Calculated properties

## MoRuAl4 (space group Cmmm, #65)
vdW-DF-C09 results
remark: doubtful: it includes the strain energy of another functional's geometry
formation energy from the elements: -0.30 eV per atom

## SeS2 (space group P1)
r2SCAN+D3(BJ) results
theoretical maximum gap around the Fermi energy: 1.798 eV
theoretical gap between the highest occupied and lowest unoccupied levels: 1.798 eV

## BaZnGa (space group P6_3/mmc, #194), (11-20) surface, 8.7 Å thick film
HSE06 results
D(E) averaged from about 0.2 eV below to about 0.2 eV above E_F: 0.806 states/eV per atom

## L1₂-ordered Pd3Ag, (111) surface, 11.3 Å thick film
rMS-RPBEl results
remark: doubtful
D(E) averaged from about 0.2 eV below to about 0.2 eV above E_F: 1.082 states/eV per atom